Simulation summary

crystal & symmetry & system & theory & remark & net p spin on the atom (in its PAW sphere) [electrons] \\
\hline
monoclinic HfO2 & P21/c & Ru on Hf's site, charge -1, spin 1/2, about C1 symmetry, nucleus: O with 3 Hf at 2.13 to 2.23 Å and 1 Ru at 2.23 Å, 2.23 Å from the atom with the most spin & HSE06 & - & 0.004 \\
α-quartz SiO2 & P3221 & P on O's site, charge +1, spin 1, about C1 symmetry, nucleus: O with 2 Si at 1.59 to 1.64 Å, 3.09 Å from the atom with the most spin & HSE06 & the ground state is unsure & 0.035 \\